Simulation summary

When the reaction O-Pd(acac)* + N2H4 → O-Pd(NHNH2)* + Hacac (co-reactant's ligand exchange; following O-H* + Pd(acac)2 → O-Pd(acac)* + Hacac; the grafted Pd is bonded to one O and one OH of the surface) on α-cristobalite SiO2(101) with 4.9 single silanols per nm² (1.63 nm² cell) is calculated with rev-vdW-DF2//r²SCAN+rVV10 (remark: r2SCAN+rVV10 missed its lab check on barriers; a barrierless path may exist), the E_act (adsorbed reactants → TS) is 1.52 eV, the TS energy relative to isolated reactants is -0.26 eV and the activation barrier for the reverse reaction, starting from the adsorbed products is -0.01 eV. We ran optB88-vdW//rev-vdW-DF2 on the transfer of one hydrogen atom from (CH3)3CNH2* to the surface, leaving (CH3)3CNH*, on Mo(110) initially covered with 2.3 EtCp groups/nm² (1.75 nm² cell) (remark: the same calculation in rev-vdW-DF2 missed its lab check on clean surfaces' barriers; the clean surface's cell may differ in width) and found that its difference in gas-referenced transition-state energy between the covered and clean surfaces (covered − clean) is 0.51 eV. We ran r²SCAN+rVV10 on the band of the rock of CH3 bonded to In (the highest in wavenumber of 3 such; one mode per cell) at the reacting site after the step InMe3 → InMe2* + Me* on pristine Rh(111) slab (1.0 nm² cell) (remark: such values missed their lab check in r2SCAN+rVV10; the product may have lower forms) and found that its vibrational frequency in the harmonic approximation is 708 cm^-1 and its harmonic frequency with H replaced by D is 536 cm^-1. We ran HSE06-D3(BJ)//r²SCAN+rVV10 with a ωB97M-V cluster correction on the etch step (*GeCl)(*Si)2SiCl + H(g) → (*Si)2SiHCl + *GeCl• (H• breaking the Si-Ge dimer bond, from the Si side) on Si0.5Ge0.5(100)-(2×1), with one Cl on each dimer atom (at a site where one Si atom starts bonded to Cl at 2.05, Si at 2.35, Si at 2.36, Ge at 2.47 Å, 1.22 nm² cell) (remark: not checked against measurements; one random arrangement of the alloy) and found that its ΔE_rxn (separated reactants → product) is -1.57 eV. We ran harmonic transition-state theory on r²SCAN+rVV10//rev-vdW-DF2 on the reaction Al(N(CH3)2)* → Al* + N(CH3)2* on Al/Rh-terminated RhAl(110) precovered with 4.0 Cl per nm² (1.01 nm² cell) (remark: the same calculation in rev-vdW-DF2 missed its lab check on clean surfaces' barriers; the barrier may be too high, as the path starts above the reactants' lowest state; the layer rearranges into a higher form than its reference, and a lower one may exist) and found that its log10 k_fwd (s⁻¹) at 200 °C is -8.4, its log10 k_fwd (s⁻¹) at 300 °C is -4.9 and its log10 k_fwd (s⁻¹) at 400 °C is -2.4. When a Si-site vacancy close to the interface of a HfO2/SiO2 bilayer on Si(110) (2.8 Å into the Si from interface 1, the upper (110) face of Si against SiO2, at a site bonded to 4 Si) is calculated with TASK (remark: one site in one model; one charge is only metastable; the same calculation in HSE06 missed its lab check), the defect level (0/-1) above EV of silicon is 1.36 eV and the defect level (0/-2) above EV of silicon is 1.13 eV. When an ordered monolayer of the alcohol C18H38O (R-OH → RO* + H*, R = octadecyl, H* on a surface anion) on bare AlN(10-10) surface (3.24 molecules per nm², 1 per cell) is calculated with optB88-vdW on rev-vdW-DF2 geometries (remark: not checked against measurements), the average reaction energy per adsorbate (uncoated surface and gas as reference, negative = favourable) is -5.24 eV. We ran rev-vdW-DF2 on SiH2I on Si-terminated NbSi2(10-12) with a preadsorbed CH3 density of 7.8 × 10¹⁴ cm⁻² (1.53 nm² cell) (remark: this method missed its lab check on clean surfaces; the surface itself rearranges; an adsorbed state may be short-lived; may include a further rebuilding of the surface) and found that its formation energy relative to SiH4(g), HI(g) and H2(g) is -1.00 eV.